According to DD-PBE0 on HSE06 geometries, a substitutional germanium impurity at the gallium site neighboring a substitutional lithium impurity at the gallium site (Ge_Ga–Li_Ga) in wurtzite GaN (charge state +1, total spin 1, approximate point group C1) has a total spin-up minus spin-down population of the Ga atoms of -0.03 electrons, a total spin-up minus spin-down population of the Ge atoms of 0.00 electrons, a total spin-up minus spin-down population of the Li atoms of 0.06 electrons and a total spin-up minus spin-down population of the N atoms of 1.97 electrons.